Computed values

- Cs3Mo2Cl9 (P63/mmc): r2SCAN+U+rVV10 shear modulus μ 9.0 GPa, Young's modulus 22.7 GPa, ν 0.26, mass density 3.70 g/cm³, B 15.9 GPa, universal anisotropy index A^U 0.22